tetragonal Li2LaAlO4 (I-42m) / HSE03 / theoretical minimum direct band gap: 6.467 eV